{"formula": "Rh3ScBa2(10-11) surface", "sg": "R-3m", "xc": "r²SCAN", "work function [eV]": 2.11}